Calculated properties

Within r2SCAN, Sc2MgPd4In (P4/mmm) is found to have an unscreened free-carrier plasma energy ħω_p of 5.65 eV, a minimum unscreened ħω_p over polarizations of 5.52 eV, a lowest plasmon energy of 11.56 eV, a LSPR quality factor −ε′/ε″ (λ = 633 nm) of 0.28, a solar absorptivity of the opaque material of 36 % and a visible light transmission (VLT) through a 10 nm film of 47 %.
TaSbSe₄ (C2/m, #12) was studied in r²SCAN+rVV10, where its optical absorption per unit volume of a small spherical particle in water between 400 and 700 nm equals 13 μm²/μm³ and its optical absorption per unit volume of a small spherical particle in water between 700 and 1350 nm equals 4.1 μm²/μm³.
Hf₃SbS₈ (R3̄m, #166) was studied in r²SCAN+rVV10, where its real part of the relative permittivity at 633 nm equals 11 and its imaginary part of the relative permittivity at 633 nm equals 2.8.
SrPdAl₄ (Cmcm, #63) was studied in r2SCAN, where its density of states at the Fermi level equals 0.30 per eV per atom.
NiB (Pnma) was studied in r2SCAN, where its average net Bader charge per Ni atom equals 0.27 e and its average net Bader charge per B atom equals -0.27 e.
C₁₂H₈Cl₂O₉Pb₂S₂ (P1̄, #2) was studied in r²SCAN + spin-orbit coupling, where its valence-band spin splitting equals 0.00 meV, its linear-in-k valence-band spin-splitting parameter equals 0.00 eV Å, its spin splitting of the conduction band equals 0.00 meV and its k-linear conduction-band spin-splitting coefficient equals 0.00 eV Å.
Within r²SCAN+U+rVV10 shifted to the HSE06 gap, ordered Cs₀.₅Rb₀.₅FeCl₄ (C2/m, #12) is found to have an optical absorption edge at 1 μm⁻¹ (direct transitions only) of 3.80 eV, a calculated absorption onset relative to the band gap of 0.15 eV, an optical absorption edge at 10 μm⁻¹ (direct transitions only) of 3.91 eV, a direct absorption coefficient at 589 nm of 0.00 per μm and an ideal PCE at 0.5 μm absorber thickness (direct transitions only) of 0.3 %.
VRuIrPt (Pmmm, #47) was studied in r2SCAN (remark: metallic, and in good metals electrons carry most of the heat), where its K/G equals 1.56, its longitudinal sound velocity equals 6.02 km s⁻¹, its sound velocity v_T (shear mode) equals 3.54 km s⁻¹, its Debye velocity equals 3.92 km s⁻¹, its Debye characteristic temperature equals 486 K and its minimum lattice thermal conductivity κ_min equals 1.3 W/m·K.
Within r²SCAN shifted to the HSE06 gap, PuHfF7 (P21) is found to have a zero-frequency electronic refractive index of 1.49, a high-frequency dielectric constant ε_∞ of 2.21, a refractive index at 589 nm of 1.50, a birefringence Δn at long wavelengths of 0.012, a Δn at 589 nm of 0.014 and a constringence of 66.
Within r2SCAN, Y₃MgAg₂ (P4/mmm, #123) is found to have a density of states at the Fermi level of 0.77 per eV per atom.
LaCeMg₂Hg₄ (R3̄m, #166) was studied in r2SCAN, where its calculated energy band gap equals 0.0 eV.
Within r2SCAN, RhIrCuGe (F4̄3m, #216) is found to have a Rh 4d partial density of states at the Fermi level per eV per Rh atom of 0.44, an Ir 5d partial density of states at the Fermi level per eV per Ir atom of 0.44, a Cu 3d partial density of states at the Fermi level per eV per Cu atom of 0.16, a Ge 4s partial density of states at the Fermi level per eV per Ge atom of 0.013 and a Ge 4p partial density of states at the Fermi level per eV per Ge atom of 0.090.
Within r2SCAN, CaPtAgAl₅ (Imm2, #44) is found to have an interband contribution to ε_2 at 3 eV of 16 and an interband contribution to ε_2 at 5 eV of 4.7.
C6H2CdN2O4 (P21/c) was studied in r²SCAN+rVV10, where its hole density-of-states effective mass equals 14 m_0, its N_v at 300 K equals 1.3e+21 cm⁻³ and its energy separation between the two highest valence bands equals 0.00 eV.
Within r²SCAN+rVV10, KSbH₂Br₈ (P1̄, #2) is found to have an effective electron mass at 3° to the [011] direction of 0.59 m_0, an effective electron mass at 13° to the [110] direction of 1.4 m_0 and an effective electron mass at 8° to the [11̄1] direction of 2.5 m_0.
Ni₅SnP (P4/mmm, #123) was studied in r2SCAN, where its nearest-neighbour bond length d(Ni–P) equals 2.23 Å and its nearest-neighbour bond length d(Ni–Sn) equals 2.59 Å.
Within r2SCAN, NiRh₂Cu (I4̄m2, #119) is found to have a Ni 3d partial density of states at the Fermi level per eV per Ni atom of 1.08, a Rh 4d partial density of states at the Fermi level per eV per Rh atom of 1.47 and a Cu 3d partial density of states at the Fermi level per eV per Cu atom of 0.50.
Within r2SCAN, Mg5Au3Sn (P63/mcm) is found to have a nearest-neighbour bond length d(Mg–Au) of 2.63 Å, a distance between nearest magnesium atoms of 3.00 Å and a distance between nearest tin atoms of 3.00 Å.
Au₃AsS₃ (R3c, #161) was studied in r2SCAN, where its m_h* (ab plane) equals 1.4 m_0 and its hole effective mass along the c axis equals 1.4 m_0.
Within r²SCAN+rVV10, Fr₃KCl₄ (Cmmm, #65) is found to have a nearest-neighbour bond length d(K–Cl) of 3.25 Å and a nearest-neighbour bond length d(Fr–Cl) of 3.45 Å.
CuAg₂Zn₆ (C2/c, #15) was studied in r2SCAN, where its Cu 3d partial density of states at the Fermi level per eV per Cu atom equals 0.055, its Ag 4d partial density of states at the Fermi level per eV per Ag atom equals 0.028 and its Zn 3d partial density of states at the Fermi level per eV per Zn atom equals 0.004.
Within r2SCAN, CuAu3In (Pmmn) is found to have an interband contribution to ε_2 at 0.5 eV of 155, an interband contribution to ε_2 at 0.75 eV of 69, an interband contribution to ε_2 at 1 eV of 36, an interband contribution to ε_2 at 1.25 eV of 23, an interband contribution to ε_2 at 1.5 eV of 13 and an interband contribution to ε_2 at 2 eV of 7.8.
VSi₂O₆ (Pbca, #61) was studied in r²SCAN+U, where its N_v at 300 K equals 1.4e+21 cm⁻³, its VB1–VB2 splitting in the spin channel of the VBM equals 0.00 eV and its depth of the opposite-spin valence-band top below the VBM equals 1.33 eV.
Within r²SCAN+U, ordered Mg₀.₅Cd₀.₅NpO₄ (Cmmm, #65) is found to have an E_form of -2.7 eV/atom.